{"compound": "B1 In1 P1 Sb1", "space_group": "R3m", "method": "r2SCAN meta-GGA", "D(E) averaged from about 0.2 eV below to about 0.2 eV above EF [states/eV per atom]": 0.227}
{"compound": "C1 Sc6 Y2", "space_group": "Fm-3m", "system": "in the Y₂Sc₆O lattice", "method": "HSE06 hybrid DFT", "D(E) averaged from about 0.2 eV below to about 0.2 eV above EF [states/eV per atom]": 1.097}